compound; symmetry; system; functional; volume [Å³/atom]
HfSe2; P63/mmc; -; rev-vdW-DF2; 25.3
Sb2AsPF; C2/m; biaxial ε_∥ = +2%, (001) plane; LDA; 21.6
Pb2HfTiO6; P4/mmm; -; PBE; 13.5
NbWMoS6; Cm; -; r2SCAN+D3(BJ); 18.2
RuPtNi2Al8; C2; -; PET-OMat-S (machine-learned potential); 15.6
GaSBr; Pmmn; under uniaxial strain of -3.6% in the [010] direction; LDA; 21.9
InBSb2; P-4m2; -2% biaxial strain in the (001) plane; r²SCAN; 25.3
Li4Zn2SiGeO8; Pm; -; PBEsol; 10.4